- Ru(0001) surface with a 1/4 ML p(2×2) oxygen adlayer in hcp hollow sites, C atom (bonded to 3 H and C; one of 3 alike) of intact adsorbed tBuCOOH, adsorbed at a surface density of 0.99 × 10¹⁴ per cm²: r²SCAN ΔSCF on r²SCAN+rVV10 geometries (remark: not checked against measurements; the hole is probably overscreened in this small cell; a charge-transfer final state, so the main line may lie higher) core-level C 1s binding-energy shift (relative to C bonded to 3 H and C in gaseous tBuCOOH, after adding the adsorbate-free surface's work function) 0.25 eV, final-state (screening) part of the C 1s shift (relative to C bonded to 3 H and C in gaseous tBuCOOH, after adding the adsorbate-free surface's work function) -0.80 eV
- amorphous SiO₂ bearing 4.1 OH groups per square nanometer, C atom (in C8H26N4Zr; bonded to 3 H and N; one of 8 alike) of reacted Zr(NMe2)4 (turned into C8H26N4Zr (with H2 from the slab, on O)), adsorbed at a surface density of 0.69 × 10¹⁴ per cm²: r²SCAN ΔSCF on r²SCAN+rVV10 geometries (remark: not checked against measurements; one small patch, and a learned potential made the glass; the surface is metastable, as it has a lower form; other products may be lower) core-level C 1s binding-energy shift (relative to C bonded to 3 H and N in gaseous Zr(NMe2)4) 0.42 eV, initial-state part of the C 1s shift (relative to C bonded to 3 H and N in gaseous Zr(NMe2)4) 1.00 eV, final-state (screening) part of the C 1s shift (relative to C bonded to 3 H and N in gaseous Zr(NMe2)4) -0.58 eV
- bare Ge(100), with buckled dimers (p(2×2)), C atom (bonded to O and 2 C, and to Ge of the surface) of intact adsorbed acetylacetone (enol), coverage 0.78 per nm²: r²SCAN ΔSCF on r²SCAN+rVV10 geometries (remark: not checked against measurements) core-level C 1s binding-energy shift (relative to C bonded to O and 2 C in gaseous Hacac, 1.31, 1.38 and 1.49 Å from its heavy neighbours) -2.58 eV, initial-state part of the C 1s shift (relative to C bonded to O and 2 C in gaseous Hacac, 1.31, 1.38 and 1.49 Å from its heavy neighbours) -0.12 eV, final-state (screening) part of the C 1s shift (relative to C bonded to O and 2 C in gaseous Hacac, 1.31, 1.38 and 1.49 Å from its heavy neighbours) -2.46 eV
- Mo(110) with one threefold-site O atom per two top-layer Mo atoms (2×1 periodicity), C atom (in C4H9S; bonded to 2 H, C and S) of reacted BuSH (split into C4H9S (on Mo) and H (on Mo)), adsorbed at a surface density of 0.89 × 10¹⁴ per cm²: r²SCAN ΔSCF on r²SCAN+rVV10 geometries (remark: not checked against measurements; other products may be lower) core-level C 1s binding-energy shift (relative to C bonded to 2 H, C and S in gaseous BuSH, after adding the adsorbate-free surface's work function) -1.56 eV, initial-state part of the C 1s shift (relative to C bonded to 2 H, C and S in gaseous BuSH, after adding the adsorbate-free surface's work function) 1.23 eV, final-state (screening) part of the C 1s shift (relative to C bonded to 2 H, C and S in gaseous BuSH, after adding the adsorbate-free surface's work function) -2.79 eV
- adsorbate-free Co(0001), C atom (in C10H9Ru; bonded to H, 2 C and Ru; one of 9 alike) of reacted RuCp2 (split into C10H9Ru (on Co) and H (on Co)), adsorbed at a surface density of 1.19 × 10¹⁴ per cm²: PBEsol ΔSCF on r²SCAN+rVV10 geometries (remark: not checked against measurements; other products may be lower; the hole is probably overscreened in this small cell; a charge-transfer final state, so the main line may lie higher) core-level C 1s binding-energy shift (relative to C bonded to H, 2 C and Ru in gaseous RuCp2, after adding the adsorbate-free surface's work function) -0.08 eV
- F-terminated amorphous Al₂O₃ (7.2 F nm⁻²), C atom (in CH3; bonded to 3 H, and to Al of the surface) of reacted InMe3 (split into C2H6In (on F) and CH3 (on Al)), adsorbed at a surface density of 0.90 × 10¹⁴ per cm²: PBEsol ΔSCF on r²SCAN+rVV10 geometries (remark: not checked against measurements; one small patch, and a learned potential made the glass; the surface is metastable, as it has a lower form; other products may be lower) core-level C 1s binding-energy shift (relative to C bonded to 3 H and In in gaseous InMe3) 0.88 eV
- Ir(111), with a quarter layer of O in fcc hollows (2×2), C atom (bonded to 3 H and Si; one of 2 alike) of intact adsorbed SiMe2(NMe2)2, coverage 0.98 per nm²: RPBE ΔSCF on r²SCAN+rVV10 geometries (remark: not checked against measurements) core-level C 1s binding-energy shift (relative to C bonded to 3 H and Si in gaseous SiMe2(NMe2)2, after adding the adsorbate-free surface's work function) 0.21 eV
- clean monoclinic HfO₂(001) slab, C atom (in C2H5O; bonded to 3 H and C) of reacted EtOH (split into C2H5O (on Hf) and H (on O)), adsorbed at a surface density of 0.95 × 10¹⁴ per cm²: PBEsol ΔSCF on r²SCAN+rVV10 geometries (remark: not checked against measurements; the surface is metastable, as it has a lower form; other products may be lower) core-level C 1s binding-energy shift (relative to C bonded to 3 H and C in gaseous EtOH) -0.49 eV